formula	system	method	remark	result
wurtzite ZnO doped with 50% Ca on the cation sites	zero stress, one Zn24Ca24O48 special quasirandom structure (SQS), single-domain	LDA	not checked against measurements	elastic modulus C11 154 GPa; elastic modulus C12 118 GPa; elastic modulus C13 87 GPa; elastic modulus C33 100 GPa; elastic modulus C44 46 GPa
wurtzite Zn0.67Mg0.33O doped with 16.7% Ca on the cation sites	zero stress, one Zn24Mg16Ca8O48 special quasirandom structure (SQS), single-domain	r2SCAN	not checked against measurements	elastic modulus C11 180 GPa; elastic modulus C12 110 GPa; elastic modulus C13 100 GPa; elastic modulus C33 137 GPa; elastic modulus C44 43 GPa
cation-deficient wurtzite ZnO with 6.25% of cation sites vacant to compensate Ga on 12.5% of cation sites	zero stress, one Zn39Ga6O48 special quasirandom structure (SQS), single-domain	r2SCAN	not checked against measurements	elastic modulus C11 182 GPa; elastic modulus C12 107 GPa; elastic modulus C13 90 GPa; elastic modulus C33 178 GPa; elastic modulus C44 37 GPa
polar o-phase HfO2 (Pca21, No. 29) with Se at an anion-site fraction of 1.56%	σ = 0, Hf32O63Se simulation cell, monodomain, direction 1 = longest axis, direction 3 = +P defined from the fluorite structure	LDA	not checked against measurements	elastic modulus C11 416 GPa; elastic modulus C22 399 GPa; elastic modulus C33 384 GPa; elastic modulus C23 139 GPa; elastic modulus C13 130 GPa; elastic modulus C12 175 GPa